Computed values

BaZr(BO3)2 (R-3c)
functional: r2SCAN meta-GGA
formation energy: -3.18 eV per atom

Ti6CO2 (P-31m)
functional: DFT (PBEsol)
formation energy: -1.51 eV per atom